First-principles data

tetragonal AlCuPd2 (P4/mmm) | DFT (PBEsol) | formation energy from the elements -0.6 eV/atom
InSbSeTe2 (R3m) | PET-OMAD-S+D3(BJ) (machine-learned potential) | formation energy from the elements -0.2 eV/atom
monoclinic GaInO8Ta2 (Cm) | HSE06 hybrid DFT | formation energy from the elements -2.5 eV/atom
monoclinic Co2MnSe4 (C2/m) | SevenNet-l3i5 (machine-learned potential) | formation energy from the elements -0.3 eV/atom
YIn2AlN4 (I4/mmm) | RPA@r²SCAN | formation energy from the elements -0.7 eV/atom
LiCoF4 (Cmmm) | DFT (PBEsol) (remark: not the ground state) | formation energy from the elements -2.2 eV/atom
rhombohedral B2Ga2N3Sb (R3m) | PET-OMAD-S (machine-learned potential) | formation energy from the elements -0.1 eV/atom
tetragonal NbO8Sc2V (I-4m2) | DFT (PBEsol) | formation energy from the elements -3.0 eV/atom
trigonal F6Se2SiZn3 (P-3m1) | DFT-LDA (remark: doubtful: it includes the strain energy of another functional's geometry) | formation energy from the elements -2.0 eV/atom
MoWTe4 (P-6m2) | r²SCAN+rVV10 | formation energy from the elements -0.2 eV/atom
ZrTa5C4 (P3m1) | HSE06 hybrid DFT | formation energy from the elements -0.5 eV/atom
tetragonal BiGe4Nb4Sb3 (I4mm) | DFT (PBEsol) | formation energy from the elements -0.4 eV/atom